DFT results

We ran r²SCAN+rVV10 on Sn2Ge2SSe3 (space group Pm) (4 + 4 superlattice) and found that its volumetric mass density is 5.428 g/cc, its ⟨dNN⟩ is 2.589 angstrom, its a-axis length is 4.545 angstrom, its lattice parameter b is 3.920 angstrom, its cell parameter along the c axis is 22.37 angstrom and its interaxial angle β in the conventional cell is 90.19 degrees.

When LaAg2AlPb (space group I4mm) (3/3 SL) is calculated with PET-OMat-S (machine-learned potential), the formation energy from the elements is -0.30 eV atom⁻¹.

When Ti4GaCuZn6 (space group P2/m) (1/1 SL) is calculated with r2SCAN, the volume is 14.7 Å³ per atom.

We ran HSE06 on zirconium oxide (ZrO2) (space group Pnma) and found that its volumetric mass density is 4.732 g/cc, its ⟨dNN⟩ is 2.082 angstrom, its a-axis length is 10.15 angstrom, its lattice parameter b is 3.269 angstrom, its cell parameter along the c axis is 5.215 angstrom and its avg. distance from Zr to its 6 NNs is 2.102 angstrom. When ZrO2 (phase not stated) is measured, the density is 6.1 g/cm³ (structural zirconia ceramic).